{"formula": "surface reaction CCCHCHCC_ads → CHCHCC_ads + C2_ads over Mo(321)", "xc": "harmonic transition-state theory on optB88-vdW//rev-vdW-DF2", "remark": "the same calculation in rev-vdW-DF2 missed its lab check on barriers", "log10 of the rate constant of the forward reaction in s⁻¹ at 200 °C": 3.5, "log10 of the rate constant of the forward reaction in s⁻¹ at 300 °C": 5.2, "log10 of the rate constant of the forward reaction in s⁻¹ at 400 °C": 6.3, "log10 of the reverse rate constant in s⁻¹ at 300 °C, per site at unit coverages": 0.8}